Simulation summary

Q: What does r²SCAN give for an O atom (bonded to 1 In and 2 Zn; 3.61 Å from the defect) at interstitial H (charge +1; as a hydroxyl; nearest metals Ga at 2.4 Å, Zn at 2.5 Å, In at 2.5 Å, Zn at 2.7 Å and In at 2.7 Å) in In-Ga-Zn oxide (amorphous, 4:2:3 metal atomic ratio) (remark: not checked against measurements; a learned potential made the glass; without the cell's charged background, about 0.2 eV higher per unit of positive charge; with the core hole its sign may differ)?
A: The initial-state O 1s binding-energy shift (relative to its element's mean in the defect-free film) is -0.17 eV and the initial-state O 1s binding-energy shift (relative to the same atom without the defect) is 0.03 eV.

Q: What does rev-vdW-DF2 give for the reaction Al(dmap)(CH3)2* → Al(dmap)(CH3)* + CH3* on Al/Ni-terminated NiAl(110) (dmap: 1-dimethylamino-2-propoxide)?
A: The Al-C distance in the transition state (breaking bond) is 2.13 Å, the magnitude of the transition state's imaginary frequency (rigid slab) is 34 cm-1, the net Bader charge on the adsorbate in the transition state is -0.29 e and the zero-point correction to the forward barrier is 0.03 eV.